| Compound | Symmetry | Case | Functional | Remark | Result |
|---|---|---|---|---|---|
| Hf2Ti2N4SO | No. 38 | - | DFT-HSE06 | - | formation enthalpy -1.80 eV atom⁻¹ |
| AgCuAl2Se4 | No. 121 | - | evGW0@r²SCAN | - | theoretical E_gap 1.72 eV |
| HfNb3Zn4 | No. 139 | - | sX-LDA | - | electronic density of states near the Fermi level (within about 0.2 eV) 0.458 states/eV per atom |
| PdNiCuIn | No. 2 | - | SevenNet-0 (machine-learned potential) | - | V/N 14.6 Å^3/atom |
| AlSiTe3 | C2/m | +0.5% biaxial strain in the (001) plane | r²SCAN+rVV10 | - | strain-induced change in total energy 0.590 meV/atom; half-trace of the in-plane stress tensor (compression negative) 0.631 GPa |
| Y8Si5C | No. 82 | - | PET-OMat-S (machine-learned potential) | - | V/N 23.2 Å^3/atom |
| CaCl4 | P-1 | - | DFT-r2SCAN | - | density 2.273 g/cm3; mean NN distance 2.469 angstrom; a-axis lattice constant 5.190 angstrom; b 7.540 angstrom; c 7.690 angstrom; average nearest-neighbor distance at the 7-coordinate Ca site 2.818 angstrom |
| TaAu3 | No. 187 | - | DFT-PBEsol | - | electronic density of states near the Fermi level (within about 0.2 eV) 0.445 states/eV per atom; mean Fermi velocity ⟨v_F⟩ 6.237 10⁵ m/s; isotropically averaged Drude plasma energy 5.639 eV; Drude ħω_p (ab-plane component) 6.041 eV; Drude ħω_p (c-axis component) 4.735 eV; orientation-averaged ρλ product 11.23 10⁻¹⁶ Ω m² |
| Hg2SnGeAsP3 | No. 1 | - | PET-MAD-S 1.6 (machine-learned potential) | - | Voigt–Reuss–Hill shear modulus 30.19 GPa; polycrystalline Young's modulus (Hill) 78.40 GPa; highest zone-center phonon frequency of the computed cell 344.1 cm⁻¹; formation energy referenced to the I-4 phases of Hg2SnGeP4 and Hg2SnGeAs4 1.441 meV/atom; Voigt-Reuss-Hill Poisson ratio ν_VRH 0.299; longitudinal sound velocity v_l (polycrystalline) 4.048 km s⁻¹ |
| ErPt5 | No. 191 | - | MACE-MPA-0 (machine-learned potential) | - | V/N 18.3 Å^3/atom |
| YCoSi | No. 129 | - | vdW-DF | doubtful: it includes the strain energy of another functional's geometry | formation enthalpy -0.64 eV atom⁻¹ |
| LaFeF6 | No. 225 | -0.8% (110) biaxial strain | PBEsol+DMFT | - | largest persistent d-electron local moment in the paramagnet 4.807 Bohr magnetons; maximum equal-time d-shell moment 4.825 Bohr magnetons |
| V2TaSn | No. 63 | -1.5% (001) biaxial strain | DFT-r2SCAN | without LO-TO splitting | ω_max(Γ) 305 cm⁻¹ |
| BaSnS2 | No. 11 | - | PET-OMAD-S (machine-learned potential) | - | bulk modulus K 35 GPa |
| Ag2ZnSiS4 | Pc | - | HISS | without LO-TO splitting | ω_max(Γ) 545 cm⁻¹ |
| ordered Sn0.25Ge0.75 | No. 115 | -0.5% (001) biaxial strain | DFT (LDA) | - | electronic density of states near the Fermi level (within about 0.2 eV) 0.064 states/eV per atom; strain-induced change in total energy 0.389 meV/atom; half-trace of the in-plane stress tensor (compression negative) -0.525 GPa |